First-principles data

- interstitial H in amorphous Sn-Zn oxide (Sn:Zn = 1:1), charge -1, as a hydroxyl whose O is bonded to Sn at 2.07 Å, Zn at 2.35 Å, with the next O 2.17 Å from H: r²SCAN (remark: a learned potential made the glass; this method's wavenumbers just missed their lab check) O-H stretching frequency in the harmonic approximation 3687 cm^-1, O–H distance 0.968 Å, Bader charge of the hydrogen atom 0.59 e
- wurtzite AlN in P63mc, Li on Al's site next to a vacancy of N, charge 0, spin 1/2, about Cs symmetry, nucleus: Al with 3 N at 1.82 to 1.84 Å, 3.45 Å from the atom with the most spin: HSE (remark: the isotropic part lacks core polarization) isotropic ²⁷Al HFCC 8.72 MHz, axial part b of the aluminum-27 hyperfine interaction (A∥ = A_iso + 2b) 7.85 MHz
- AlCpCl2(ads) → AlCpCl(ads) + Cl(ads) on Al/Ru-terminated RuAl (110): rev-vdW-DF2 (remark: this method missed its lab check; the top lies below the separated reactants or products) saddle-point energy with respect to the gaseous reactant -3.19 eV
- ligand-exchange pathway from HfH₂F₂ + BH₃ to HfH₃F + BH₂F in the gas phase: ωB97X-D3(BJ) Hf-H bond length in the first product (bond formed by the reaction) 1.85 Å, Hf–H Mayer bond order in the first product (new bond) 0.96, q_Hf (Hirshfeld, product 1) 0.81 e, B-F distance (new bond, second product) 1.32 Å, Mayer bond order of the new B-F bond in the second product 1.21, Hirshfeld partial charge q(B) in the second product 0.26 e
- CF* → C* + F* on O-precovered Ru(0001) (3.9 O atoms/nm²), in-plane cell area 1.02 nm²: rev-vdW-DF2 (remark: not checked against measurements) reaction energy relative to isolated adsorbed species, without coadsorbate interactions -0.11 eV
- amorphous In-Ga-Zn oxide (In:Ga:Zn = 3:1:1), O atom (bonded to 2 In and 1 Ga at 1.83 to 2.08 Å), defect-free, quenched sample 5: r2SCAN with semicore states (remark: such values missed their lab check; a learned potential made the glass) NQCC C_Q for ¹⁷O 5.33 MHz
- HF-induced B–O bond rupture in aqueous solution for the borosilicate glass model B(OH)₂-OSi(OH)₃, no added explicit water, 1 mol L⁻¹ etchant, associative reaction path: DLPNO-CCSD(T)/CBS//B3LYP-D4 plus ωB97M-V/SMD solvation (remark: this method missed its lab check; the change with temperature is unreliable) decadic logarithm of the Eyring–Polanyi rate per bond in s⁻¹ at 80 °C with etchant at 1 mol dm⁻³ -4.6
- wurtzite gallium nitride, complex of a Cd substitutional on Ga and a H interstitial (Cd_Ga–Hᵢ), charge 0, atom: Cd with 4 N at 2.16 to 2.36 Å, part of the defect: HSE06 ΔSCF on r2SCAN geometries (remark: such values missed their lab check, which had only other elements) Cd 3d core-level shift with respect to Cd_Ga in the -1 charge state 1.02 eV